Compound; Space group; Theory; Result
Tl3BSe2S; P2_1/m; DFT-HSE06; "computed lowest direct bandgap 1.52 eV; bandgap calculated with spin–orbit coupling (SOC) 1.09 eV"
LuGaO3; P6_3cm; DFT-HSE06; computed lowest direct bandgap 4.64 eV
CuGaTeS; Cc; DFT-HSE06; "computed lowest direct bandgap 1.63 eV; bandgap calculated with spin–orbit coupling (SOC) 1.55 eV"
SrCaYBiO6; P-1; DFT-HSE06; computed lowest direct bandgap 4.00 eV